## diffusion of H along the Cu(111)–α-quartz SiO2(0001) coincidence boundary, SiO2 being O-terminated, 4:1 coincidence cell, rotation angle 0°, SiO2 strained by 2.8% and 2.8%
r2SCAN results
remark: this method missed its lab check; an idealized interface
activation energy for migration of interstitial H along [-101]: 1.09 eV
activation energy for migration of interstitial H along [1-21]: 1.12 eV

## intergranular diffusion of hydrogen along the Σ3(112)[1-10] symmetrical tilt boundary of bcc molybdenum
PBEsol results
remark: the same calculation in r2SCAN missed its lab check
activation energy for migration of interstitial H along [1-10]: 0.48 eV
activation energy for migration of interstitial H along [11-1]: 0.54 eV

## migration of H along a Σ3 [1-10](111) symmetric tilt grain boundary in fcc-Ir
r2SCAN results
remark: this method missed its lab check
activation energy for migration of interstitial H along [1-10]: 0.29 eV
activation energy for migration of interstitial H along [11-2]: 0.29 eV

## H migration in bulk W
r2SCAN results
remark: this method missed its lab check
activation energy for interstitial H migration: 0.22 eV